DFT results

## α-quartz silica, carbon-sodium pair (C_O–Naᵢ), charge 0, spin 1/2, about C1 symmetry, nucleus: Na with 4 O at 2.07 to 2.34 Å, part of the defect, 4.84 Å from the atom with the most spin
r²SCAN on HSE06 geometries results
remark: the isotropic part lacks core polarization
isotropic ²³Na hyperfine coupling a: -0.19 MHz
axial ²³Na hyperfine coupling b (A∥ = a + 2b): 0.15 MHz